CoCu in Pmma, at 20 gigapascals / PBEsol / B$_0$: 290 GPa
AuSbTe2 in Cmmm / WC / B$_0$: 78 GPa
AgPtAu6 in I4/mmm / MACE-MPA-0 (machine-learned potential) / B$_0$: 139 GPa
InAl$_2$P$_3$ in Imm2 / GFN1-xTB (tight binding) / B$_0$: 69 GPa
Mn4Fe2InGa in Pmmm / PET-OMat-S (machine-learned potential) / B$_0$: 55 GPa
Mg3Cd3S4Se2 in P3m1 / r²SCAN / B$_0$: 57 GPa
CaAg in Pm-3m / r²SCAN / B$_0$: 40 GPa
LiBa2CuO4 in P4/mmm, on the lattice of LiSr2CuO4 / N12 / B$_0$: 163 GPa
InP$_3$N$_4$ in Cm / SevenNet-0 (machine-learned potential) (remark: doubtful: it relaxed to a cell whose proportions differ from the given one's by over 8%) / B$_0$: 72 GPa
Ti$_2$Ni$_2$In in P4/mbm / MACE-MPA-0 (machine-learned potential) / B$_0$: 120 GPa
YAsS in Pnma / PET-OMAD-S (machine-learned potential) / B$_0$: 85 GPa
Ag$_2$S in Cmcm / r²SCAN / B$_0$: 35 GPa